At the r²SCAN level, SrCaCu2As2 (space group P-3m1) shows a minimum copper–arsenic bond distance d_min of 2.43 angstrom, a minimum calcium–copper bond distance d_min of 3.10 angstrom and a minimum strontium–arsenic bond distance d_min of 3.24 angstrom.

According to r²SCAN, ordered MnCoGe0.25Si0.75 (space group No. 6) has a minimum cobalt–silicon bond distance d_min of 2.24 angstrom, a minimum cobalt–germanium bond distance d_min of 2.29 angstrom and a minimum manganese–silicon bond distance d_min of 2.55 angstrom.

According to r²SCAN, ordered Rb0.25K0.75O2 (space group No. 139) has a distance between nearest oxygen atoms of 1.34 angstrom, a minimum potassium–oxygen bond distance d_min of 2.66 angstrom and a minimum rubidium–oxygen bond distance d_min of 3.03 angstrom.

At the r²SCAN level, Cu1 Pd14 Sn1 (space group No. 38) shows a minimum palladium–copper bond distance d_min of 2.72 angstrom, a minimum palladium–tin bond distance d_min of 2.73 angstrom and a distance between nearest palladium atoms of 2.74 angstrom.

According to r²SCAN, Ag1 La5 Rh2 (space group No. 140) has a minimum lanthanum–rhodium bond distance d_min of 2.95 angstrom and a minimum lanthanum–silver bond distance d_min of 3.43 angstrom.

According to r²SCAN, HfTi5C4 (space group C2/m) has a minimum titanium–carbon bond distance d_min of 2.10 angstrom and a minimum hafnium–carbon bond distance d_min of 2.26 angstrom.

According to r2SCAN+rVV10, Ra1 S3 U1 (space group No. 62) has a minimum uranium–sulfur bond distance d_min of 2.66 angstrom and a minimum radium–sulfur bond distance d_min of 3.25 angstrom.

According to r²SCAN, Au1 Sc2 Si1 (space group No. 38) has a minimum gold–silicon bond distance d_min of 2.62 angstrom, a minimum scandium–silicon bond distance d_min of 2.81 angstrom and a minimum scandium–gold bond distance d_min of 2.82 angstrom.

At the r2SCAN+rVV10 level, C15H15CuN2O6P (space group No. 2) shows a minimum copper–oxygen bond distance d_min of 1.94 angstrom.

According to r2SCAN+rVV10, FrRbTl2Cl8 (space group I-4) has a minimum thallium–chlorine bond distance d_min of 2.45 angstrom, a minimum rubidium–chlorine bond distance d_min of 3.35 angstrom and a minimum francium–chlorine bond distance d_min of 3.48 angstrom.

At the r²SCAN level, ordered LiI0.25Cl0.75 (space group No. 31) shows a minimum lithium–chlorine bond distance d_min of 2.36 angstrom and a minimum lithium–iodine bond distance d_min of 2.74 angstrom.

According to r²SCAN, Fe2Rh4ZnGa (space group P4/mmm) has a minimum iron–rhodium bond distance d_min of 2.58 angstrom, a minimum rhodium–gallium bond distance d_min of 2.58 angstrom and a minimum rhodium–zinc bond distance d_min of 2.59 angstrom.

At the r2SCAN+rVV10 level, C11H5F4NO (space group No. 2) shows a minimum hydrogen–nitrogen bond distance d_min of 1.02 angstrom, a minimum carbon–hydrogen bond distance d_min of 1.08 angstrom, a minimum carbon–oxygen bond distance d_min of 1.25 angstrom, a minimum carbon–fluorine bond distance d_min of 1.32 angstrom and a distance between nearest carbon atoms of 1.37 angstrom.

At the r²SCAN level, CuZn3O(PO4)2 (space group C2/m) shows a minimum phosphorus–oxygen bond distance d_min of 1.51 angstrom, a minimum zinc–oxygen bond distance d_min of 1.86 angstrom and a minimum copper–oxygen bond distance d_min of 1.99 angstrom.

At the r2SCAN+rVV10 level, C13H8CuF3N2Se (space group No. 12) shows a minimum hydrogen–carbon bond distance d_min of 1.08 angstrom, a minimum nitrogen–carbon bond distance d_min of 1.33 angstrom, a minimum carbon–fluorine bond distance d_min of 1.35 angstrom, a distance between nearest carbon atoms of 1.36 angstrom, a minimum carbon–selenium bond distance d_min of 1.95 angstrom and a minimum nitrogen–copper bond distance d_min of 2.02 angstrom.

According to r²SCAN, Cd1 Co1 Dy4 (space group No. 216) has a minimum dysprosium–cobalt bond distance d_min of 2.73 angstrom, a distance between nearest cadmium atoms of 3.01 angstrom and a minimum dysprosium–cadmium bond distance d_min of 3.22 angstrom.

At the r2SCAN+U level, As1 Co1 O6 Pt1 (space group No. 163) shows a minimum arsenic–oxygen bond distance d_min of 1.84 angstrom, a minimum platinum–oxygen bond distance d_min of 1.98 angstrom and a minimum cobalt–oxygen bond distance d_min of 2.09 angstrom.

According to r²SCAN, stronalsite (Na2SrAl4Si4O16) has a minimum silicon–oxygen bond distance d_min of 1.61 angstrom, a minimum aluminum–oxygen bond distance d_min of 1.72 angstrom, a minimum sodium–oxygen bond distance d_min of 2.33 angstrom and a minimum strontium–oxygen bond distance d_min of 2.67 angstrom.

At the r²SCAN level, Al1 Be2 F8 K1 (space group No. 166) shows a minimum beryllium–fluorine bond distance d_min of 1.48 angstrom, a minimum aluminum–fluorine bond distance d_min of 1.79 angstrom and a minimum potassium–fluorine bond distance d_min of 2.97 angstrom.

At the r²SCAN level, Hf2NiCu3 (space group P4mm) shows a minimum hafnium–copper bond distance d_min of 2.61 angstrom, a distance between nearest copper atoms of 2.62 angstrom, a minimum nickel–copper bond distance d_min of 2.65 angstrom and a minimum hafnium–nickel bond distance d_min of 2.66 angstrom.

According to r²SCAN, CaFe2Si2B (space group P4/mmm) has a minimum iron–boron bond distance d_min of 1.99 angstrom, a minimum iron–silicon bond distance d_min of 2.41 angstrom and a minimum calcium–boron bond distance d_min of 2.62 angstrom.

According to r2SCAN+rVV10, Na2PuSbTe4 (space group P2/m) has a minimum antimony–tellurium bond distance d_min of 3.09 angstrom, a minimum plutonium–tellurium bond distance d_min of 3.14 angstrom and a minimum sodium–tellurium bond distance d_min of 3.21 angstrom.

At the r²SCAN level, Cu2 N1 Ni6 (space group No. 225) shows a minimum nickel–nitrogen bond distance d_min of 1.84 angstrom and a minimum nickel–copper bond distance d_min of 2.54 angstrom.

At the r²SCAN level, Cu2 Ni5 Ta1 (space group No. 139) shows a minimum nickel–copper bond distance d_min of 2.47 angstrom, a distance between nearest nickel atoms of 2.54 angstrom and a minimum tantalum–nickel bond distance d_min of 2.54 angstrom.